DFT results

[transition-state theory on r2SCAN+rVV10] clean TiN(100), reaction Mo(MeCp)(CO)2(NO) → O* + C8H7MoNO2* (Mo(MeCp)(CO)2(NO) = dicarbonyl(methylcyclopentadienyl)(nitrosyl)molybdenum) at a full inhibitor layer of aniline (bound by aniline → C6H6N* + ½ H2; 4.5 per nm²), less one molecule per cell,, surface cell area 1.78 nm², p = 10 Pa (remark: not checked against measurements; from a constrained structure, not a true saddle; the top may be a constrained point on the way into the layer; with estimated vibrations): log10 of the probability of reaction per gas-surface collision at 250 °C = -5.6
[transition-state theory on rev-vdW-DF2//r2SCAN+rVV10] clean W(110) surface, reaction [C8H17S]* + MoCl5 → Cl* + [C8H17S]MoCl4 at a full inhibitor layer of 1-octanethiol (bound by OctSH → C8H17S* + ½ H2; 6.1 per nm²), surface cell area 1.48 nm², p = 10 Pa (remark: not checked against measurements; a higher saddle may lie on the way; from a constrained structure, not a true saddle; the top may be a constrained point on the way into the layer; with estimated vibrations): log10 of the probability of reaction per gas-surface collision at 400 °C = -24.8
[transition-state theory on rev-vdW-DF2//r2SCAN+rVV10] model SiOCH: methylated a-SiO2, 2.8 Si-CH3 nm⁻², 1.4 OH nm⁻², reaction O-H* + Cu(hfac)2 → O-Cu(hfac)* + Hhfac (Cu(hfac)2 = bis(hexafluoroacetylacetonato)copper) at a full inhibitor layer of (dimethylamino)trimethylsilane (bound by SiMe3(NMe2) + H* → SiC3H9* + C2H7N; 0.7 per nm²), surface cell area 1.45 nm², p = 10 Pa (remark: not checked against measurements; no saddle was found; one patch of a glass that a learned potential made; the products lie above the transition state; the slab may have a lower form; with estimated vibrations): log10 of the probability of reaction per gas-surface collision at 250 °C = -11.6